compound; system; theory; remark; ¹⁷O quadrupole coupling constant (C_Q) [MHz]; ηQ
a-GaZnO (Ga:Zn = 1:2); "O atom (bonded to 4 Zn; 3.10 Å from the defect) at an O vacancy holding one H (charge -1; as H on metal; the missing O was bonded to 4 Zn; nearest metals Zn at 1.7 Å, Zn at 2.0 Å, Zn at 2.3 Å, Zn at 2.7 Å and Zn at 3.3 Å)"; r²SCAN; "such values missed their lab check; a learned potential made the glass; it may ionize in a larger cell; metals trap two of the electrons, and in HSE06 such forms are almost never as stable as charge +1; includes a lasting rearrangement of the glass"; -2.32; 0.57